| compound | space group | system | method | remark | result |
|---|---|---|---|---|---|
| reaction AlH(EtCp)* → AlH* + (EtCp)* on Al/Ni-terminated NiAl(110) | - | - | optB88-vdW//rev-vdW-DF2 | the same calculation in rev-vdW-DF2 missed its lab check | forward barrier Ea,fwd, referenced to the adsorbed reactant 1.51 eV |
| copper | Fm3̄m | substrate-free layer, 1.07 nm thick, parallel to the (100) plane, thickness: 6 atomic layers, top-side adsorbate: ordered H at 7.8 atoms/nm², temperature: 300 K, transport direction: [001] | PBEsol on rescaled r²SCAN geometries | not checked against measurements | ballistic conductance per unit width 10.2 G₀/nm; G_ballistic/A 0.742 ×10¹⁵ S/m²; bulk-normalized ballistic conductance per area 0.663; σ/σ_bulk in the constant relaxation time approximation with τ = τ_bulk 0.483; G_bal/G_bal,clean along the same crystal direction 0.727 |